DFT results

Task: estimate the r²SCAN result for the IrIn2O6 (100) surface (P4_2/mnm, No. 136) (O-terminated, with 2 O beneath, from the bulk band edges).
Answer: IP 7.05 eV